Simulation summary

Formula  Space group  Functional  Formation energy [eV per atom]
CaLaAgTe3  P21/m  GGA-PBEsol  -1.23